La<sub>2</sub>GeCl<sub>2</sub> in #166, (0001) biaxial strain, ε<sub>∥</sub> = +2.4%, ε<sub>⊥</sub> = 0 | PET-MAD-S 1.6+D3(BJ) (machine-learned potential) | strain energy: 9.675 meV/atom | ⟨σ<sub>∥</sub>⟩ (tension positive): 2.022 GPa
ScAuAl in P-62c, -0.8% biaxial strain in the (10-10) plane | SG4 (remark: doubtful: the k-mesh, or the interpolation on it, may be too coarse) | strain energy: 1.506 meV/atom
CoPtPdNi5 in P4/mmm, +0.5% uniaxial strain along [110] | EAM (force field) | strain energy: 0.132 meV/atom | stress along the uniaxial loading direction (positive for tension): 0.727 GPa
Hf<sub>3</sub>CdC<sub>2</sub> in #194, biaxial ε<sub>∥</sub> = +2.4%, (11-20) plane | PET-OMAD-S (machine-learned potential) | strain energy: 14.30 meV/atom | ⟨σ<sub>∥</sub>⟩ (tension positive): 5.902 GPa
Co<sub>2</sub>Pt<sub>2</sub>NiAl in #12, -3% uniaxial strain parallel to [001] | PET-OMat-S (machine-learned potential) | strain energy: 8.485 meV/atom | stress along the uniaxial loading direction (positive for tension): -7.330 GPa
sodium indate in #166, uniaxial [1-100] strain of -2.4%, laterally clamped | SevenNet-l3i5 (machine-learned potential) | strain energy: 4.794 meV/atom | stress along the uniaxial loading direction (positive for tension): -5.039 GPa
ScRhSnAl<sub>4</sub> in #123, biaxial ε<sub>∥</sub> = -1%, (100) plane | SevenNet-l3i5 (machine-learned potential) | strain energy: 1.871 meV/atom | ⟨σ<sub>∥</sub>⟩ (tension positive): -1.697 GPa
dibarium trisilicate in #4, biaxial ε<sub>∥</sub> = +0.75%, (001) plane | rigid-ion Morse (force field) | strain energy: 0.366 meV/atom | ⟨σ<sub>∥</sub>⟩ (tension positive): 0.495 GPa
YGe<sub>2</sub> in #141, biaxial ε<sub>∥</sub> = -1%, (001) plane | PET-OMat-S (machine-learned potential) | strain energy: 1.914 meV/atom | ⟨σ<sub>∥</sub>⟩ (tension positive): -1.431 GPa
PdAg<sub>2</sub>Se in #63, (001) biaxial strain, ε<sub>∥</sub> = -2.25%, ε<sub>⊥</sub> = 0 | PET-OMAD-S (machine-learned potential) | strain energy: 13.62 meV/atom | ⟨σ<sub>∥</sub>⟩ (tension positive): -5.886 GPa
Hg<sub>3</sub>HfSe<sub>2</sub>Br<sub>6</sub> in #14, +3.38% [100]/[010] shear strain | r²SCAN | strain energy: 1.410 meV/atom | shear component of the stress tensor: 0.428 GPa
SrAg<sub>2</sub>GeS<sub>2</sub>Se<sub>2</sub> in #1, biaxial ε<sub>∥</sub> = -3%, (010) plane | GGA-PBEsol | strain energy: 7.240 meV/atom | ⟨σ<sub>∥</sub>⟩ (tension positive): -1.614 GPa
Ag12In3Bi in Im-3m, -3.6% uniaxial strain along [001] | GGA-PBEsol | strain energy: 0.972 meV/atom | stress along the uniaxial loading direction (positive for tension): -0.322 GPa
Zr<sub>4</sub>TaN<sub>4</sub> in #87, biaxial ε<sub>∥</sub> = +1%, (001) plane | PET-OMat-S (machine-learned potential) | strain energy: 3.741 meV/atom | ⟨σ<sub>∥</sub>⟩ (tension positive): 4.459 GPa
SnSi4C in Imm2, -3.6% biaxial strain in the (001) plane, other dimensions held | PET-OMAD-S (machine-learned potential) | strain energy: 34.18 meV/atom | ⟨σ<sub>∥</sub>⟩ (tension positive): -8.966 GPa
Nb<sub>3</sub>WMo<sub>3</sub> in #42, -1.5% uniaxial strain parallel to [010] | MACE-MPA-0 (machine-learned potential) | strain energy: 2.418 meV/atom | stress along the uniaxial loading direction (positive for tension): -3.082 GPa